When the ligand transfer F* + B(CH3)3 → CH3* + BF(CH3)2, which hands CH3 to a top Si atom (originally bonded to 3 O and 1 F) on F-covered amorphous SiO₂ (4.1 F atoms/nm²) (1.45 nm² cell) is calculated with ωB97M-V//r2SCAN+rVV10 (remark: r2SCAN+rVV10 missed its lab check on barriers; one patch of a glass that a learned potential made; the surface is metastable, as it has a lower form), the activation energy E_a, referenced to the adsorbed state is 2.04 eV, the TS energy relative to separated reactants is 1.54 eV, the barrier for the reverse step, starting from the adsorbed products is 2.25 eV and the largest cumulative energy rise from any state to a later one on the reaction and desorption pathway is 2.04 eV.
When a hydrogen–magnesium defect pair (Hᵢ–Mg_Al) in wurtzite AlN [No. 186] (net spin 1 μB at charge +1 and 0 μB at charge 0) is calculated with HISS (remark: such values missed their lab check), the vertical transition energy for radiative electron capture, initial charge state +1 is 5.07 eV and the vertical hole photoionization energy of the defect in charge state +1 is 1.55 eV.
When scandium incorporated on the tin sublattice (ScSn) in tetragonal rutile SnO₂ (net spin 1 μB at charge 0 and 0 μB at charge -1) is calculated with HISS + one-dimensional multiphonon theory with HSE06 coupling (remark: the carrier changes its orbital on the way; other routes probably dominate; such values missed their lab check badly, and real capture can be far faster), the direct non-radiative multiphonon capture cross-section for electrons at 300 K, defect initially in charge state 0 is 7.6e-24 cm².
When the reaction Ru(CH3)Cp(CO)2* → Ru(CH3)(CO)2* + (Cp)* on Ru(0001) precovered with 7.5 NH per nm² (1.59 nm² cell) is calculated with harmonic transition-state theory on RPBE//rev-vdW-DF2 (remark: the layer has a lower arrangement that the search missed; DFT didn't follow the whole path; an earlier saddle may be higher; may be too fast, as any rise to the separated fragments isn't counted; the reactant is unbound in this method, so this means little), the log10 of the forward rate constant in s⁻¹ at 200 °C is -7.7, the log10 of the forward rate constant in s⁻¹ at 300 °C is -4.1 and the log10 of the forward rate constant in s⁻¹ at 400 °C is -1.5.
When a surface Ga atom (bonded to 3 N, and to O of the adsorbate; 0.1 Å below the adsorbate-free surface's top heavy atom) beside adsorbed atomic O on pristine GaN(10-10) (coverage 1.01 per nm²) is calculated with r2SCAN ΔSCF on r2SCAN+rVV10 geometries (remark: its lab check passed, but had no case like this; its calibration, in a metal, may not carry over), the Ga 2p3/2 core-level binding energy (CLBE, from the surface's pre-adsorption vacuum level, aligned to one measured peak) is 1122.02 eV.
When a copper interstitial (Cuᵢ) in cubic diamond (C) (charge -2, 1 unpaired electron, no free-carrier scattering, 1e20 defects/cm³, 300 K, relaxation-time approximation) is calculated with r2SCAN + T-matrix and Boltzmann transport (remark: this method missed its lab check on dopants that give free carriers; leaves out scattering by the defect's spin or reorientation), the phonon frequency at 50% cumulative lattice thermal conductivity is 6.7 THz and the phonon MFP Λ at κ_cum/κ_L = 50% is 170 nm.
When adsorbed RhCl(PF₃)₂ on Rh(211) with preadsorbed CH₃ at 7.9 per nm² (1.78 nm² cell) is calculated with r2SCAN+rVV10//rev-vdW-DF2 (remark: the same calculation in rev-vdW-DF2 missed its lab check on clean surfaces; the layer rearranges into a higher form than its reference, and a lower one may exist; a pose with a barely broken bond is lower; an adsorbed state may be short-lived; a bond is so stretched that an adsorbate may be little more than its pieces; it may split as it lands; the search may have missed a lower arrangement of the layer; the slab's lower magnetic state isn't used), the ΔΔE_ads vs. clean surface (positive = weaker binding) is 3.19 eV.
When silicon incorporated on the phosphorus sublattice (SiP) in ordered In₀.₅Al₀.₅P [No. 115] (with the pure elements as reservoirs) is calculated with DFT-HSE06 (remark: not checked against measurements), the defect formation enthalpy with the Fermi energy at midgap is 1.95 eV, the lowest-formation-energy charge state at midgap is -1 e, the defect formation energy of the 0 charge state for E_F at the valence band edge is 2.45 eV and the defect formation energy of the -1 charge state for E_F at the valence band edge is 3.08 eV.
We ran DFT-HSE06 on an oxygen–silicon defect pair (Oᵢ–Si_Al) in alpha-Al₂O₃ [No. 167] (charge 0, spin 1/2, about C1 symmetry, nucleus: Si with 6 O at 1.70 to 1.95 Å, part of the defect, 3.72 Å from the atom with the most spin) (remark: this charge is never the stable one) and found that its Voronoi spin population of the atom is 0.004 electrons, its s-orbital spin population in the atom's PAW sphere is 0.001 electrons, its atomic p spin population ρ_p (PAW sphere) is 0.002 electrons and its atomic d spin population ρ_d (PAW sphere) is 0.001 electrons.
We ran rev-vdW-DF2 with HSE06 band edges on scandium incorporated on the aluminum sublattice (ScAl) in ordered AlSb₀.₁₂₅As₀.₈₇₅ [No. 216] (an ordered alloy, on the 16e site with 4 As neighbours at a mean 2.48 Å, with the pure elements as reservoirs) (remark: not checked against measurements) and found that its defect formation enthalpy with the Fermi energy at midgap is -0.34 eV and its lowest-formation-energy charge state at midgap is 0.00 e.
When a Zn atom (bonded to 5 O; 2.80 Å from the defect) at interstitial H (charge +1; as a hydroxyl; nearest metals Ga at 2.4 Å, Ga at 2.8 Å, Ga at 2.8 Å, Zn at 2.8 Å and Ga at 2.9 Å) in amorphous indium gallium zinc oxide with an atomic ratio of In:Ga:Zn = 1:2:1 is calculated with HSE06 on r2SCAN geometries (remark: such values missed their lab check; a learned potential made the glass; includes a lasting rearrangement of the glass; the sign means little, as η is near 1), the ⁶⁷Zn NMR quadrupolar coupling parameter C_Q is -7.5 MHz.
When Ru on Zr's site in monoclinic ZrO2 [P21/c] (charge -3, spin 1/2, about C1 symmetry, nucleus: Zr with 7 O at 2.12 to 2.30 Å and 1 Ru at 2.68 Å, 2.68 Å from the atom with the most spin) is calculated with DFT-HSE06 (remark: hardly checked against measurements for such a metal; this charge is never the stable one; the isotropic part lacks core polarization), the ⁹¹Zr dipolar hyperfine term T (A∥ = a_iso + 2T) is 1.20 MHz.
We ran binary-encounter-Bethe (BEB) theory on G0W0 levels//ωB97X-D3(BJ) on gaseous SbHBr2 (name: dibromohydridoantimony) (remark: not checked against measurements) and found that its total electron-impact ionization cross section at 70 eV is 13.7 Å², its total electron-impact ionization cross section at 100 eV is 12.6 Å², its total electron-impact ionization cross section at 200 eV is 9.18 Å², its total electron-impact ionization cross section at 500 eV is 5.04 Å² and its total electron-impact ionization cross section at 1000 eV is 2.97 Å².
We ran DD-PBE0 on HSE06 geometries on rhodium incorporated on the silicon sublattice (RhSi) in β-Si₃N₄ [No. 176] (charge -1, spin 1, about C1 symmetry, nucleus: N with 2 Si at 1.65 to 1.66 Å and 1 Rh at 2.05 Å, 2.05 Å from the atom with the most spin) and found that its ¹⁴N isotropic hyperfine coupling constant is 14.9 MHz, its ¹⁴N dipolar HFCC A_dip (A∥ = A_iso + 2A_dip) is 3.36 MHz, its ¹⁴N nuclear quadrupole coupling constant is -1.68 MHz and its Voronoi spin population of the atom is 0.172 electrons.
We ran PBEsol on HSE06 geometries on cobalt incorporated on the silicon sublattice (CoSi) in zinc-blende Si₀.₅Ge₀.₅ [No. 216] (an ordered alloy, charge 0, spin 1/2, about C3v symmetry, nucleus: Ge with 3 Si at 2.39 to 2.41 Å and 1 Co at 2.40 Å, 2.4 Å from the atom with the most spin, mean of 3 alike) (remark: another electronic state than HSE06's; may be spin-contaminated; the isotropic part lacks core polarization) and found that its ⁷³Ge Fermi contact hyperfine interaction is 3.81 MHz and its ⁷³Ge axial hyperfine parameter b (defined by A∥ = a + 2b) is 1.08 MHz.
We ran ωB97M-V/SMD//B3LYP-D4 on the aqueous reaction SiF3(N(CH3)2) + HF → CH3(NHCH3) + SiF4 (undissociated molecules at 1 mol/L in pure water, no explicit solvent) (remark: checked against only a few measurements; the continuum hydrates HF too weakly) and found that its free-energy change ΔG from reactants to products at 25 °C is -59.7 kJ/mol and its electronic reaction energy is -56.6 kJ/mol.
When an O atom (bonded to 2 Ga and 1 Zn; 3.24 Å from the defect) at an O vacancy holding two H (charge 0; as two H on metals; the missing O was bonded to 1 Ga and 3 Zn; nearest metals Ga at 1.8 Å, Zn at 2.1 Å, Zn at 2.2 Å, Zn at 3.1 Å and Zn at 3.2 Å) in amorphous gallium zinc oxide with an atomic Ga:Zn ratio of 1:2 is calculated with LAK on r2SCAN geometries (remark: such values missed their lab check; a learned potential made the glass; includes a lasting rearrangement of the glass), the ¹⁷O quadrupole coupling constant (C_Q) is 5.30 MHz.
We ran HSE06 ΔSCF on r2SCAN+rVV10 geometries on an N atom (in C8H26N4Zr; bonded to H, 2 C and Zr; donating an H bond to O; one of 2 alike) of reacted Zr(NMe2)4 (turned into C8H26N4Zr (with H2 from the slab, on O)) on hydroxylated (-111) facet of m-HfO₂ bearing 2.3 terminal and 2.3 bridging OH groups plus 2.3 adsorbed H₂O per nm² (coverage 0.76 per nm²) (remark: not checked against measurements; other products may be lower) and found that its ΔBE(N 1s) relative to N bound to 2 C and Zr in Zr(NMe2)4(g) is 1.94 eV.
We ran rev-vdW-DF2//r2SCAN+rVV10 on the reaction Pd(Me2amd)* + Cl* + H(Me2amd)(g) → Pd(Me2amd)2* + HCl(g) (Me2amd = N,N'-dimethylacetamidinate) at a top Pd atom (originally bonded to 4 Cl) on α-PdCl2(110) (1.55 nm² cell) (remark: not checked against measurements) and found that its energy change on ligand uptake is 0.14 eV.
We ran DFT-r2SCAN on an In atom (bonded to 4 O; to 5 O without the defect; 3.47 Å from the defect) at interstitial H (charge -1; as H on metal; nearest metals In at 1.8 Å, In at 2.0 Å, Ga at 2.7 Å, In at 3.5 Å and In at 3.6 Å) in amorphous indium gallium oxide with an atomic In:Ga ratio of 2:1 (remark: not checked against measurements; a learned potential made the glass; usually not the lowest form at this charge; includes a lasting rearrangement of the glass; without the cell's charged background, about 0.2 eV higher per unit of positive charge; with the core hole its sign may differ) and found that its In 1s binding energy shift in the initial-state approximation, relative to the In mean in the pristine film is 0.60 eV and its initial-state ΔBE(In 1s) vs. the same atom without the defect is 0.56 eV.
We ran r2SCAN on r2SCAN+rVV10 geometries on a C atom (bonded to 2 H, N and C; one of 4 alike) of intact adsorbed Hf(NEtMe)4 on pristine Mo(110) (coverage 0.65 per nm²) and found that its ground-state Bader charge of C is 0.32 e, its Bader charge on C in the core-hole state, including the charge of the hole is -0.76 e, its extra electrons in the adsorbate's Bader volumes with the core hole relative to the ground state (overestimate of charge transfer) is 0.56 and its highest minus lowest initial-state C 1s core-level shift (CLS) among like atoms is 0.48 eV.
When a vacancy–magnesium defect pair (VO–MgIn) in bixbyite In₂O₃ (on the In site with 6 O neighbours at a mean 2.19 Å, net spin 1 μB at charge +2 and 0 μB at charge +1, in a metastable form at charge +1) is calculated with HISS (remark: such barriers missed their lab check, and real ones can be far lower), the classical barrier for electron capture at charge state +2 (configuration-coordinate diagram) is 0.29 eV.
We ran PBEsol + Landauer transport on Mn on the Si site at the (011) twin boundary in MnP-type NiSi (3.01 solute atoms per nm²) (remark: the same calculation in r2SCAN missed its lab check on pure metals' clean boundaries; the solute hardly binds there; the solute's site lies off the boundary plane; the solute changed the boundary's structure; what a magnetic solute adds depends strongly on the functional; may not be converged) and found that its RA_↑ is 4.90 fΩ m² and its AR_↓ is 4.12 fΩ m².
When vanadium (V, which isn't a vacancy) on Ga's site in alpha-Ga2O3 [R-3c] is calculated with DD-RSH-CAM, the minimum V–O interatomic distance in charge state +2 is 1.72 Å, the V off-site displacement, q = +2 is 0.00 Å, the minimum V–O interatomic distance in charge state +1 is 1.76 Å, the V off-site displacement, q = +1 is 0.07 Å, the minimum V–O interatomic distance in charge state 0 is 1.97 Å and the V off-site displacement, q = 0 is 0.03 Å.